DFT results

Q: What does GGA-PBEsol give for Ta5WLi4 [Cmmm]?
A: The density of electronic states g(E) within roughly 0.4 eV on either side of the Fermi level is 0.749 states/eV per atom, the Voigt–Reuss–Hill shear modulus is 36.84 GPa, the Young's modulus (Voigt–Reuss–Hill average) is 94.32 GPa, the largest normal-mode wavenumber at the simulation cell's Brillouin-zone center is 415.1 cm-1, the mixing energy relative to Ta3Li2 and W3Li2 in the I4/mmm structure is -41.67 meV per atom and the Poisson's ratio (Voigt–Reuss–Hill average) is 0.280.

Task: estimate the rVV10 result for SnPtS2TeSe [C2/m] (+1.2% uniaxial strain along [010]).
Answer: density of electronic states g(E) within roughly 0.4 eV on either side of the Fermi level 0.201 states/eV per atom, strain energy E_s 0.963 meV per atom and applied uniaxial stress (σ > 0 for tension) 0.963 GPa

Q: What does TM give for MnOsSi4 [P4/mmm]?
A: The density of electronic states g(E) within roughly 0.4 eV on either side of the Fermi level is 0.402 states/eV per atom.

Q: What does LAK give for Al3NPSb [Cm]?
A: The density of electronic states g(E) within roughly 0.4 eV on either side of the Fermi level is 0.101 states/eV per atom.

Q: What does GGA-PBEsol give for Sc3Ti3Ru2Al4 [I4/mmm] (+4.5% shear strain between [100] and [001])?
A: The density of electronic states g(E) within roughly 0.4 eV on either side of the Fermi level is 0.773 states/eV per atom, the strain energy E_s is 8.483 meV per atom and the σ_shear is 3.738 GPa.

Task: estimate the optPBE-vdW result for Re4CoNiSn6 [Immm].
Answer: density of electronic states g(E) within roughly 0.4 eV on either side of the Fermi level 0.714 states/eV per atom

Task: estimate the LDA+U result for RhInO4 [P2_1/c].
Answer: density of electronic states g(E) within roughly 0.4 eV on either side of the Fermi level 0.648 states/eV per atom

Q: What does r2SCAN+SOC give for Zr2TiRh9 [P-3m1]?
A: The density of electronic states g(E) within roughly 0.4 eV on either side of the Fermi level is 0.837 states/eV per atom.

Q: What does LDA give for Nb4Se7S [P3m1]?
A: The density of electronic states g(E) within roughly 0.4 eV on either side of the Fermi level is 0.558 states/eV per atom.

Task: estimate the LDA result for SrCaNb2B8 [Immm].
Answer: density of electronic states g(E) within roughly 0.4 eV on either side of the Fermi level 0.281 states/eV per atom

Task: estimate the optB88-vdW result for ZrPt6Si4 [P-6m2].
Answer: density of electronic states g(E) within roughly 0.4 eV on either side of the Fermi level 0.357 states/eV per atom

Task: estimate the rVV10 result for Nb4S3Se5 [P3m1] (+2.4% uniaxial strain along [1-100], other dimensions held).
Answer: density of electronic states g(E) within roughly 0.4 eV on either side of the Fermi level 0.754 states/eV per atom, strain energy E_s 5.630 meV per atom and applied uniaxial stress (σ > 0 for tension) 3.210 GPa

Task: estimate the LDA result for CuPb2As3 [Cc].
Answer: density of electronic states g(E) within roughly 0.4 eV on either side of the Fermi level 0.264 states/eV per atom

Q: What does HSEsol give for ScTiP [P4/nmm]?
A: The density of electronic states g(E) within roughly 0.4 eV on either side of the Fermi level is 0.563 states/eV per atom.

Q: What does r²SCAN give for VPd2Zn [Fmmm]?
A: The density of electronic states g(E) within roughly 0.4 eV on either side of the Fermi level is 0.664 states/eV per atom, the largest normal-mode wavenumber at the simulation cell's Brillouin-zone center is 242.9 cm-1 and the largest on-site spin moment is 2.149 μB.

Task: estimate the LDA result for Pt4Mg3In5 [P-43m].
Answer: density of electronic states g(E) within roughly 0.4 eV on either side of the Fermi level 0.436 states/eV per atom